Simulation summary

CaGa2VO6 (C2/c) was studied in HSE06 hybrid DFT, where its calculated band-gap energy equals 3.29 eV.
SrPd4Si12 (Im-3, cubic) was studied in r2SCAN meta-GGA, where its calculated band-gap energy equals 0.00 eV.
As measured, As2Se3 (amorphous) has an optical gap of 1.77 eV. Within r2SCAN+rVV10, As2Se3 (P-31c) is found to have a calculated band-gap energy of 0.00 eV.
Within HSE06 hybrid DFT, Rb2MnGeS4 (Fddd) is found to have a calculated band-gap energy of 3.12 eV.
YAlSi2 (P-3m1) was studied in r2SCAN meta-GGA, where its calculated band-gap energy equals 0.00 eV.
Within HSE06 hybrid DFT, Rb2KUCl8 (P2/m) is found to have a calculated band-gap energy of 2.08 eV.
Within HSE06 hybrid DFT, MgAuF5 (P-1, triclinic) is found to have a calculated band-gap energy of 4.45 eV.
Na2Pd2NpS4 (C2/m, monoclinic) was studied in HSE06 hybrid DFT, where its calculated band-gap energy equals 0.00 eV.